DFT-PBEsol run on SnSi5C6 (space group P3m1), at 4.5 GPa finished: calculated smallest direct gap = 2.252 eV
DFT-PBEsol run on CaTiO3 (space group P4mm) finished: formation energy = -3.20 eV/atom [experiment: CaTiO3 (Pnma): formation enthalpy = -1660.6 kJ/mol (298 K)]
WC run on MoWN2 (space group P4/mmm) (remark: doubtful: it includes the strain energy of another functional's geometry) finished: formation energy = -0.04 eV/atom
DFT (LDA) run on Zn3Sn2Se2Te3 (space group I4mm), at 2 GPa finished: volume = 23.2 Å³/atom